DFT results

Sn3SiSe6O2 (C222, orthorhombic)
functional: r2SCAN meta-GGA
remark: doubtful: the cell and its end members may not have kept one structure
energy of mixing from Sn3SiO8 and Sn3SiSe8 in the C222 structure: 131.0 meV/atom

SrMg5P4 (P-3m1, trigonal), (11-20) facet, t_film = 4.2 Å
functional: r2SCAN meta-GGA
surface energy: 0.85 J/m2

HfZrN2O (I4mm, tetragonal), v_N^{0}, 25 atoms per supercell
functional: r2SCAN meta-GGA
mean outward shift of the defect site's first shell of neighbours: 0.068 Å
largest shift of a host atom: 0.079 Å

ordered Hf0.125Zr0.875N (C2/m, monoclinic), C_N (site 4 of 4), 1 in every 24 substituted
functional: HSE06 hybrid DFT
density of states within about 0.4 eV of the Fermi level: 0.275 states/eV per atom

FrY2F7 (Cmmm, orthorhombic), S_F (site 2 of 3), 1 in every 21 substituted
functional: r2SCAN meta-GGA
net spin moment of the cell: 1 μB
largest spin moment on one atom: 0.764 μB

Ga4N2PAs (Cm, monoclinic), (010) facet, t_film = 8.8 Å
functional: HSE06 hybrid DFT
computed smallest direct gap: 1.001 eV

Ti2VC (P63/mmc), neutral V-on-Ti antisite, 32-atom cell
functional: DFT-LDA
remark: doubtful: the cells may differ in a second way, such as a distortion that only some of them made, so their differences needn't come from the stated change
density of states within about 0.4 eV of the Fermi level: 1.052 states/eV per atom

HfNb2N (P4/nmm), (100) surface, 6.5 Å film
functional: r2SCAN meta-GGA
work function: 3.61 eV

Ti2TaSb (P4_2/mmc, tetragonal), Nb_Ta, 1 in every 8 substituted
functional: DFT (PBEsol)
substitution energy: -0.28 eV

Ti4Pt4GeSi3 (I-42m, tetragonal)
functional: LAK
computed widest gap near the Fermi level: 1.164 eV
computed gap between filled and empty levels: 1.164 eV

Sr3Ni4Ge4 (I-43m, cubic)
functional: r2SCAN+rVV10
density of states within about 0.4 eV of the Fermi level: 0.585 states/eV per atom

Cs3KLi2Sb2 (Pm, monoclinic)
functional: PET-MAD-S 1.6 (machine-learned potential)
shear modulus (Hill average): 7.06 GPa
Young's modulus (Hill average): 17.99 GPa
highest zone-centre vibration of the computed cell: 452.6 cm⁻¹
energy of mixing from K2LiSb and Cs2LiSb in the Cmcm structure: 6.490 meV/atom
Poisson's ratio (Hill average): 0.274
longitudinal speed of sound in a polycrystal: 2.551 km/s